Computed values

With MACE-MPA-0 (machine-learned potential), we obtain for AgAl5NbW2 (#5) (-0.5% biaxial strain in the (100) plane) a volume per atom of 16 Å3/atom. Calculations on Pb4S4SnTe (#160) with HSE06 yield a calculated lowest direct bandgap of 0.569 eV. With PET-OMat-S (machine-learned potential), we obtain for Si4Ti3V2 (#14) (+1.5% biaxial strain in the (001) plane) a volume per atom of 15 Å3/atom. Calculations on Hg3Zn3SSe5 (P3m1) with PBEsol yield a frequency of the lowest Γ-point optical mode (negative values denote imaginary frequencies) of 17.25 cm^-1. With PBEsol, we obtain for Ni9ScY2 (#166) a unit-cell edge length a of 4.827 angstrom, a c of 24.03 angstrom, a crystal density of 7.713 g/cc, a mean nearest-neighbor separation of 2.494 angstrom, a minimum first-shell coordination distance d_min of Ni of 2.389 angstrom and a maximum first-shell bond length around nickel of 3.101 angstrom. Calculations on Li2HgGeS2Se2 (Fmm2) (-2% biaxial strain in the (001) plane) with evGW0@r2SCAN yield a calculated lowest direct bandgap of 2.848 eV. With r2SCAN+D3(BJ), we obtain for bismuthinite (bismuth sulfide) (#62) (+3% biaxial strain in the (100) plane) a maximum first-shell bond length around sulfur of 3.151 angstrom and a lattice strain perpendicular to the (100) planes of -2.596 %. With BEEF-vdW, we obtain for Co5Mo (#65) (+1.5% biaxial strain in the (100) plane) a net magnetization of 0.9 Bohr magnetons per atom. Calculations on BaSiZn2 (#160) with PBEsol yield a density of states N(E) averaged over approximately E_F ± 0.2 eV of 0.467 states/eV per atom, an average band velocity magnitude at E_F of 4.033 10⁵ m/s, a polycrystalline shear modulus in the Voigt-Reuss-Hill approximation of 28.50 GPa, a polycrystalline Young's modulus (Hill) of 71.95 GPa, an elastic modulus C11 of 100.1 GPa and an elastic modulus C12 of 38.08 GPa. Calculations on Ca2GeSiZn6 (#38) with r2SCAN yield a density of states N(E) averaged over approximately E_F ± 0.2 eV of 0.253 states/eV per atom. Calculations on Cd4SSeTe2 (#121) with HSE06 yield a calculated band gap E_g of 1.4 eV. With LDA, we obtain for O2SeY4 (#166) (remark: doubtful: it includes the strain energy of another functional's geometry) a formation energy of -2.3 eV atom⁻¹. With LDA, we obtain for AsIn2Sb (#160) a volume per atom of 31 Å3/atom. With TASK, we obtain for BaBrSbSr (#160) a harmonic mean of the directional hole effective masses of 0.891 m_e. With PET-OMAD-S (machine-learned potential), we obtain for Cu2HfP2 (#164) (-0.5% biaxial strain in the (0001) plane) a frequency of the lowest Γ-point optical mode (negative values denote imaginary frequencies) of 105.7 cm^-1. Calculations on Al3As4In4P3 (#160) (at 4.5 GPa) with r2SCAN yield a unit-cell edge length a of 4.043 angstrom, a c of 69.55 angstrom, a crystal density of 4.721 g/cc, a mean nearest-neighbor separation of 2.434 angstrom and an average distance from the Al site to its 4 nearest neighbors of 2.422 angstrom. Calculations on AuCd2Pd5 (#139) with r2SCAN (remark: doubtful) yield a c of 7.411 angstrom. With r2SCAN, we obtain for BiIn2NiPd (#156) (+2.25% biaxial strain in the (10-10) plane, other dimensions held) a density of states N(E) averaged over approximately E_F ± 0.2 eV of 0.497 states/eV per atom and an average in-plane stress (tensile positive) of 3.463 GPa. With PET-OMAD-S (machine-learned potential), we obtain for TaVSi2As2 (P4mm) an elastic modulus C44 of 109.4 GPa, a polycrystalline Poisson's ratio ν (Hill average) of 0.222, a longitudinal acoustic velocity (polycrystalline average) of 6.071 km/s, an isotropic aggregate V_S of 3.631 km/s and a Debye temperature from elastic constants of 485.5 K. Calculations on AlCaGaSe3Te (#1) with HSE06 yield a conduction-band effective mass of 0.34 m_e. Calculations on CoCu2Ti4 (#166) with PBEsol yield a density of states N(E) averaged over approximately E_F ± 0.2 eV of 1.097 states/eV per atom. Calculations on C4SiTa2W (#156) (+2.25% biaxial strain in the (0001) plane, other dimensions held) with MS-PBEl yield a density of states N(E) averaged over approximately E_F ± 0.2 eV of 0.494 states/eV per atom. With HSE06, we obtain for BaIrO2 (Cmcm) (+2% biaxial strain in the (010) plane) a volume per atom of 18 Å3/atom. With SevenNet-l3i5 (machine-learned potential), we obtain for Bi2CaO6Sn (#146) an elastic modulus C44 of 33.29 GPa, a polycrystalline Poisson's ratio ν (Hill average) of 0.335, a longitudinal acoustic velocity (polycrystalline average) of 4.023 km/s, an isotropic aggregate V_S of 2.006 km/s and a Debye temperature from elastic constants of 269.9 K.